{"compound": "Cu2AlTeSe2", "space_group": "Cmc2_1", "method": "DFT-r2SCAN", "size of the Al NMR quadrupolar coupling CQ [MHz]": 4.21, "Al NQR frequency ν_NQR (highest line) [MHz]": 1.17, "principal EFG component Vzz at the Te site [×10²¹ V/m²]": -14.4, "EFG asymmetry (Te)": 0.76, "principal EFG component Vzz at the Se site [×10²¹ V/m²]": 6.54, "EFG asymmetry (Se)": 0.59}
{"compound": "KBa2Ta3O10 (potassium barium tantalum oxide)", "space_group": "P4/mmm", "method": "DFT-r2SCAN", "energy above hull (E_hull) [meV/atom]": 37, "cohesive energy per atom [eV atom⁻¹]": 6.73, "ρ [g/cc]": 6.91, "ΔEf with SOC [eV atom⁻¹]": -3.148}